We ran r2SCAN+U and HSE06 on rhombohedral Ni₂MnSnO₆ in R3, #146 (remark: signs depend on the cell's orientation) and found that its e11 is 0.32 C/m2, its e14 is 0.13 C/m2, its e15 is 0.32 C/m2, its e22 is 0.13 C/m2, its e31 is 0.00 C/m2 and its e33 is 0.08 C/m2. When tetragonal LaCrAsO in P4/nmm, #129 is calculated with r²SCAN, the pressure derivative of the highest mode frequency is 5.0 cm-1/GPa, the mode gamma of the highest-energy phonon is 0.91, the smallest Gruneisen parameter of phonon modes at 50 cm-1 and above is 0.64 and the modulus of volume elasticity is 77 GPa. We ran r2SCAN and r2SCAN+rVV10 on orthorhombic ordered Hg₀.₂₅Zn₀.₇₅Se in Pmn2₁, #31 and found that its refractive index for light polarized along the a axis is 2.676, its refractive index for polarisation parallel to the b-axis is 2.658 and its refractive index for light polarized along the c axis is 2.698. We ran HSE06 with spin–orbit coupling on holes in KSbB2O6 in Cc and found that its thermoelectric power (TEP) at 600 K with doping of 1e+18 per cubic centimetre is 772 μV/K, its thermoelectric power (TEP) at 600 K with doping of 1e+19 per cubic centimetre is 573 μV/K, its thermoelectric power (TEP) at 600 K with doping of 1e+20 per cubic centimetre is 375 μV/K and its thermoelectric power (TEP) at 600 K with doping of 1e+21 per cubic centimetre is 177 μV/K.